Q: What does PET-OMat-S+D3(BJ) (machine-learned potential) give for ITeY [P4/nmm]?
A: The shear modulus (Hill average) is 13.05 GPa, the Young's modulus (Hill average) is 36.04 GPa, the elastic constant C11 is 60.29 GPa, the elastic constant C12 is 51.05 GPa, the elastic constant C13 is 31.25 GPa and the elastic constant C33 is 107.8 GPa.

Task: estimate the MACE-MPA-0 (machine-learned potential) result for CdSSe2TeZn3 [Amm2].
Answer: shear modulus (Hill average) 18.40 GPa, Young's modulus (Hill average) 48.63 GPa, highest zone-centre vibration of the computed cell 237.4 cm⁻¹, energy of mixing from CdZn3S2Se2 and CdZn3Te2Se2 in the Amm2 structure 58.03 meV/atom, Poisson's ratio (Hill average) 0.322 and longitudinal speed of sound in a polycrystal 3.733 km/s

Q: What does r²SCAN give for GeO4Ti [P2/c]?
A: The shear modulus (Hill average) is 121.4 GPa, the Young's modulus (Hill average) is 313.0 GPa, the Poisson's ratio (Hill average) is 0.289, the longitudinal speed of sound in a polycrystal is 8.828 km/s and the transverse speed of sound in a polycrystal is 4.811 km/s.

Q: What does PET-OMat-S (machine-learned potential) give for Cd4Hg2SeTe5 [P3m1]?
A: The shear modulus (Hill average) is 13.65 GPa, the Young's modulus (Hill average) is 36.20 GPa, the elastic constant C11 is 56.69 GPa, the elastic constant C12 is 25.33 GPa, the elastic constant C13 is 21.72 GPa and the elastic constant C33 is 61.37 GPa.

Q: What does PET-OMAD-S (machine-learned potential) give for Cd5PbSe6 [C2/m]?
A: The shear modulus (Hill average) is 28.39 GPa, the Young's modulus (Hill average) is 73.87 GPa, the highest zone-centre vibration of the computed cell is 162.4 cm⁻¹, the energy of mixing from PbSe and CdSe in the Fm-3m structure is 0.809 meV/atom, the Poisson's ratio (Hill average) is 0.301 and the longitudinal speed of sound in a polycrystal is 3.673 km/s.

Task: estimate the GGA-PBEsol result for Cs4IP [R-3m].
Answer: shear modulus (Hill average) 3.50 GPa, Young's modulus (Hill average) 9.22 GPa, elastic constant C11 13.51 GPa, elastic constant C12 6.85 GPa, elastic constant C13 5.82 GPa and elastic constant C33 11.73 GPa

Task: estimate the PET-OMat-S (machine-learned potential) result for AlBi2N5Sc2 [R3m].
Answer: shear modulus (Hill average) 74.79 GPa, Young's modulus (Hill average) 191.9 GPa, elastic constant C11 246.4 GPa, elastic constant C12 112.6 GPa, elastic constant C13 74.52 GPa and elastic constant C33 309.4 GPa

Q: What does PET-OMat-S (machine-learned potential) give for AsHNaRb [P3m1]?
A: The shear modulus (Hill average) is 7.69 GPa, the Young's modulus (Hill average) is 19.39 GPa, the elastic constant C11 is 33.57 GPa, the elastic constant C12 is 12.78 GPa, the elastic constant C13 is 5.17 GPa and the elastic constant C33 is 17.57 GPa.

Task: estimate the PET-OMat-S (machine-learned potential) result for Ta2FeMo2Ni [C2/m].
Answer: shear modulus (Hill average) 80.22 GPa, Young's modulus (Hill average) 213.8 GPa, highest zone-centre vibration of the computed cell 335.8 cm⁻¹, energy of mixing from Ta2Fe3Ni and Ta2Mo3Ni in the R-3m structure 23.12 meV/atom, Poisson's ratio (Hill average) 0.333 and longitudinal speed of sound in a polycrystal 5.086 km/s

Q: What does PET-MAD-S 1.6 (machine-learned potential) give for IrRu7 [Fm-3m]?
A: The shear modulus (Hill average) is 161.1 GPa, the Young's modulus (Hill average) is 400.7 GPa, the elastic constant C11 is 399.6 GPa, the elastic constant C12 is 191.2 GPa, the elastic constant C44 is 215.8 GPa and the Poisson's ratio (Hill average) is 0.244.

Q: What does PET-OMAD-S (machine-learned potential) give for F3Rh [R-3c]?
A: The shear modulus (Hill average) is 37.42 GPa, the Young's modulus (Hill average) is 93.56 GPa, the elastic constant C11 is 101.5 GPa, the elastic constant C12 is 19.43 GPa, the elastic constant C13 is 55.19 GPa and the elastic constant C33 is 119.5 GPa.

Q: What does PET-OMat-S (machine-learned potential) give for Al2In5Sb7 [R3m]?
A: The shear modulus (Hill average) is 18.28 GPa, the Young's modulus (Hill average) is 47.46 GPa, the elastic constant C11 is 66.79 GPa, the elastic constant C12 is 27.08 GPa, the elastic constant C13 is 21.81 GPa and the elastic constant C33 is 77.38 GPa.

Q: What does SevenNet-0 (machine-learned potential) give for MnO3Sr2 [Immm]?
A: The shear modulus (Hill average) is 42.57 GPa, the Young's modulus (Hill average) is 107.6 GPa, the Poisson's ratio (Hill average) is 0.264, the longitudinal speed of sound in a polycrystal is 5.202 km/s, the transverse speed of sound in a polycrystal is 2.946 km/s and the elastic Debye temperature is 389.6 K.

Task: estimate the PET-MAD-S 1.6 (machine-learned potential) result for Cd5Se4Te [R-3m].
Answer: shear modulus (Hill average) 28.77 GPa, Young's modulus (Hill average) 74.52 GPa, elastic constant C11 96.52 GPa, elastic constant C12 40.68 GPa, elastic constant C13 43.65 GPa and elastic constant C33 96.73 GPa

Q: What does PET-OMAD-S (machine-learned potential) give for AlNb [Cmmm]?
A: The shear modulus (Hill average) is 58.39 GPa, the Young's modulus (Hill average) is 154.3 GPa, the Poisson's ratio (Hill average) is 0.321, the longitudinal speed of sound in a polycrystal is 6.050 km/s, the transverse speed of sound in a polycrystal is 3.104 km/s and the elastic Debye temperature is 407.2 K.

Task: estimate the SevenNet-0 (machine-learned potential) result for BiLi2SbTe4 [P2/m].
Answer: shear modulus (Hill average) 16.30 GPa, Young's modulus (Hill average) 41.89 GPa, Poisson's ratio (Hill average) 0.285, longitudinal speed of sound in a polycrystal 2.992 km/s, transverse speed of sound in a polycrystal 1.641 km/s and elastic Debye temperature 176.7 K

Task: estimate the PET-OMAD-S (machine-learned potential) result for ordered CoSn0.25Si1.75 [P-43m].
Answer: shear modulus (Hill average) 61.14 GPa, Young's modulus (Hill average) 162.7 GPa, highest zone-centre vibration of the computed cell 380.7 cm⁻¹, energy of mixing from CoSi2 and CoSn2 in the Fm-3m structure 79.22 meV/atom, Poisson's ratio (Hill average) 0.331 and longitudinal speed of sound in a polycrystal 6.504 km/s

Q: What does PET-OMat-S (machine-learned potential) give for AuZnZr2 [P4/mmm]?
A: The shear modulus (Hill average) is 34.92 GPa, the Young's modulus (Hill average) is 94.92 GPa, the elastic constant C11 is 129.3 GPa, the elastic constant C12 is 97.44 GPa, the elastic constant C13 is 103.2 GPa and the elastic constant C33 is 150.0 GPa.

Q: What does PET-MAD-S 1.6 (machine-learned potential) give for CGeNbZr [P-3m1]?
A: The shear modulus (Hill average) is 89.59 GPa, the Young's modulus (Hill average) is 227.1 GPa, the elastic constant C11 is 252.5 GPa, the elastic constant C12 is 87.13 GPa, the elastic constant C13 is 139.5 GPa and the elastic constant C33 is 228.8 GPa.

Q: What does MACE-MPA-0 (machine-learned potential) give for Nb7Pt [P4/mmm]?
A: The shear modulus (Hill average) is 48.73 GPa, the Young's modulus (Hill average) is 135.3 GPa, the elastic constant C11 is 308.3 GPa, the elastic constant C12 is 148.5 GPa, the elastic constant C13 is 151.6 GPa and the elastic constant C33 is 292.9 GPa.

Q: What does PET-OMat-S (machine-learned potential) give for LaPt2In2B [P4/mmm]?
A: The shear modulus (Hill average) is 36.96 GPa, the Young's modulus (Hill average) is 99.43 GPa, the elastic constant C11 is 187.8 GPa, the elastic constant C12 is 79.61 GPa, the elastic constant C13 is 68.66 GPa and the elastic constant C33 is 158.7 GPa.

Q: What does PET-OMat-S (machine-learned potential) give for Fe2GeMn4Si [P-4m2]?
A: The shear modulus (Hill average) is 119.8 GPa, the Young's modulus (Hill average) is 304.3 GPa, the elastic constant C11 is 397.3 GPa, the elastic constant C12 is 107.3 GPa, the elastic constant C13 is 160.9 GPa and the elastic constant C33 is 334.6 GPa.

Task: estimate the PET-OMat-S (machine-learned potential) result for Pt3Ti5 [P4/mmm].
Answer: shear modulus (Hill average) 44.65 GPa, Young's modulus (Hill average) 122.3 GPa, elastic constant C11 191.4 GPa, elastic constant C12 158.1 GPa, elastic constant C13 130.4 GPa and elastic constant C33 192.8 GPa

Task: estimate the PET-OMat-S (machine-learned potential) result for Ag2HgSe3SnTe [Cm].
Answer: shear modulus (Hill average) 13.12 GPa, Young's modulus (Hill average) 35.49 GPa, Poisson's ratio (Hill average) 0.352, longitudinal speed of sound in a polycrystal 3.067 km/s, transverse speed of sound in a polycrystal 1.464 km/s and elastic Debye temperature 156.9 K

Task: estimate the MACE-MPA-0 (machine-learned potential) result for CSbTi6 [R-3].
Answer: shear modulus (Hill average) 57.77 GPa, Young's modulus (Hill average) 150.5 GPa, elastic constant C11 215.1 GPa, elastic constant C12 88.24 GPa, elastic constant C13 79.31 GPa and elastic constant C33 222.0 GPa

Q: What does PET-MAD-S 1.6 (machine-learned potential) give for F3NZn3 [Pm-3m]?
A: The shear modulus (Hill average) is 58.60 GPa, the Young's modulus (Hill average) is 153.9 GPa, the elastic constant C11 is 217.2 GPa, the elastic constant C12 is 97.47 GPa, the elastic constant C44 is 57.77 GPa and the Poisson's ratio (Hill average) is 0.313.

Q: What does PET-OMat-S (machine-learned potential) give for Hf2NZn [Cmcm]?
A: The shear modulus (Hill average) is 92.42 GPa, the Young's modulus (Hill average) is 230.2 GPa, the Poisson's ratio (Hill average) is 0.246, the longitudinal speed of sound in a polycrystal is 4.787 km/s, the transverse speed of sound in a polycrystal is 2.780 km/s and the elastic Debye temperature is 371.2 K.

Q: What does GGA-PBEsol give for K2RbSc3Te6 [Cm]?
A: The shear modulus (Hill average) is 18.78 GPa, the Young's modulus (Hill average) is 47.26 GPa, the highest zone-centre vibration of the computed cell is 240.5 cm⁻¹, the energy of mixing from RbScTe2 and KScTe2 in the R3m structure is 1.901 meV/atom, the Poisson's ratio (Hill average) is 0.258 and the longitudinal speed of sound in a polycrystal is 3.537 km/s.

Q: What does PET-MAD-S 1.6 (machine-learned potential) give for BaSI [Immm]?
A: The shear modulus (Hill average) is 8.30 GPa, the Young's modulus (Hill average) is 21.66 GPa, the Poisson's ratio (Hill average) is 0.304, the longitudinal speed of sound in a polycrystal is 2.684 km/s, the transverse speed of sound in a polycrystal is 1.424 km/s and the elastic Debye temperature is 138.5 K.

Task: estimate the EAM (force field) result for PdTi2W [P4/mmm].
Answer: shear modulus (Hill average) 60.01 GPa, Young's modulus (Hill average) 162.6 GPa, elastic constant C11 247.5 GPa, elastic constant C12 156.4 GPa, elastic constant C13 171.3 GPa and elastic constant C33 199.6 GPa

Task: estimate the GGA-PBEsol result for C4GeHfTi2 [P3m1].
Answer: shear modulus (Hill average) 55.65 GPa, Young's modulus (Hill average) 149.9 GPa, elastic constant C11 263.7 GPa, elastic constant C12 131.7 GPa and elastic constant C13 126.5 GPa

Task: estimate the MACE-MPA-0 (machine-learned potential) result for BrClMgO2Sr2 [I4mm].
Answer: shear modulus (Hill average) 30.03 GPa, Young's modulus (Hill average) 72.46 GPa, elastic constant C11 118.9 GPa, elastic constant C12 51.07 GPa, elastic constant C13 18.58 GPa and elastic constant C33 35.85 GPa